First-principles data

Formula & Symmetry & Case & Method & Remark & Result & observed \\
\hline
Zr4Cu & C2/m, monoclinic & - & DFT-r2SCAN & - & density of states within about 0.2 eV of the Fermi energy 1.023 states/eV per atom & - \\
CdHg5S2Te4 & P3m1, trigonal & - & Stillinger-Weber (force field) & - & elastic constant C44 15.66 GPa; Poisson's ratio νH in the Hill approximation 0.343; longitudinal sound velocity vl (polycrystalline) 3.065 km s⁻¹; speed of sound (shear waves, polycrystal) 1.500 km s⁻¹; θD from elastic constants 160.4 K & - \\
AsOFCl2 & P2_1/c, monoclinic & - & N12-SX & - & calculated Eg^dir 4.885 eV & - \\
HfTi2N & Cmmm, orthorhombic & - & DFT-r2SCAN & - & cell parameter a 4.586 Å; unit cell dimension b 8.470 Å; unit-cell parameter c 3.050 Å; theoretical density 8.081 g/cm3; mean nearest-neighbor separation 2.112 Å & - \\
Pt2Ag5Au5 & Pmmm & -2% uniaxial strain along [010] & DFT-r2SCAN & - & cell parameter a 4.082 Å; unit cell dimension b 4.036 Å; unit-cell parameter c 12.33 Å; theoretical density 15.65 g/cm3; mean nearest-neighbor separation 2.853 Å; shortest center-to-vertex distance in the Au coordination polyhedron 2.830 Å & - \\
Sc3AlO & Pm-3m & -1.5% biaxial strain in the (111) plane & r2SCAN-L & - & atomic volume 16.3 A^3/atom & - \\
Hf4TiNbN6 & P3m1, trigonal & - & PET-OMat-S (machine-learned potential) & without LO-TO splitting & highest optical phonon frequency at Γ 540 cm-1 & - \\
HfTiTe4 & C2/m & - & HSE06+D3(BJ) & doubtful: it includes the strain energy of another functional's geometry & total-energy difference E − E(ordered P2/m) -1.322 meV atom⁻¹ & - \\
C12H11Cl3CoN6 & P-1, triclinic & P = 2 GPa & r2SCAN+rVV10 & - & net magnetization 0.09 μ_B/atom & - \\
FeCo2Te4 & C2/m, monoclinic & - & DFT-r2SCAN & - & density of states within about 0.2 eV of the Fermi energy 0.384 states/eV per atom; degree of spin polarisation around EF 11.13 %; maximum spin magnetic moment on a single atom 2.047 Bohr magnetons & - \\
Ga3AlNP3 & Amm2, orthorhombic & - & SevenNet-0 (machine-learned potential) & without LO-TO splitting & highest optical phonon frequency at Γ 376 cm-1 & - \\
ZnTe & P6422 & at 8 GPa & DFT-r2SCAN & doubtful & mh* (harmonic average over directions) 0.283 m_0 & ZnTe (zincblende, F-43m) at ambient pressure: hole mass 0.65 m_e \\
PtNi4 & I4/mmm, tetragonal & - & DFT-HSE06 & doubtful: it includes the strain energy of another functional's geometry & ΔEf -0.13 eV atom⁻¹ & - \\
ordered Hg0.5Zn0.5O & R-3m, rhombohedral & - & DD-r2SCANH & - & calculated band gap 2.71 eV & - \\
ordered Ta0.5Nb2.5Co2Ni & Imm2, orthorhombic & - & DFT-r2SCAN & - & calculated band gap 0.00 eV & - \\
Fe10CoPt & P-1, triclinic & - & DFT-r2SCAN & - & density of states within about 0.4 eV of the Fermi energy 0.453 states/eV per atom; degree of spin polarisation around EF -44.40 %; maximum spin magnetic moment on a single atom 2.923 Bohr magnetons & - \\
ordered Cu3Si0.5Ge0.5 & Pmm2, orthorhombic & - & BEEF-vdW & - & density of states within about 0.2 eV of the Fermi energy 0.271 states/eV per atom & - \\
ordered Zr1.5Ti0.5CSn & P3m1, trigonal & - & DFT-HSE06 & - & density of states within about 0.2 eV of the Fermi energy 0.323 states/eV per atom & - \\
Zr4PtCu & I422, tetragonal & - & DFT-PBEsol & - & atomic volume 19.0 A^3/atom & - \\
La2NiO4 & Cmce, orthorhombic & P = 2.5 GPa & PBEsol+DMFT & - & maximum dynamically screened moment of a d shell in the paramagnetic state 1.789 Bohr magnetons; largest unscreened (instantaneous) d-shell local moment 1.855 Bohr magnetons & - \\
Ag3Cu5 & P2/m, monoclinic & - & DFT-PBEsol & doubtful: the k-mesh, or the interpolation on it, may be too coarse & density of states within about 0.2 eV of the Fermi energy 0.292 states/eV per atom & - \\
Nb2TaVGe2 & Immm, orthorhombic & with the lattice vectors of Hf2TaVGe2 & DFT-r2SCAN & - & mean nearest-neighbor separation 2.695 Å; average nearest-neighbor distance at the 5-coordinate Nb site 2.738 Å & - \\
Li4NI & P4/nmm, tetragonal & - & r2SCAN+D3(BJ) & - & atomic volume 20.5 A^3/atom & - \\
TaNbO & P4mm & - & rVV10 & - & lowest Γ-point phonon frequency excluding acoustic modes (imaginary reported as negative) 75.06 cm-1 & - \\